Computed values

Task: estimate the r²SCAN+rVV10 result for an isolated W adatom on Mo(110) with 25% Ir in the top layer (remark: the added element's arrangement is assumed).
Answer: d_min(adatom–Mo) at the saddle point of the lowest-energy hopping path 2.31 Å, Δz from the clean surface's topmost atom, at the saddle point of the hop with the lowest activation energy 1.75 Å, Bader charge at the transition state of the lowest-barrier hop -0.04 e and abs(m_s) of the adatom from Hirshfeld partitioning, saddle point of the lowest-barrier hop 0.00 μ_B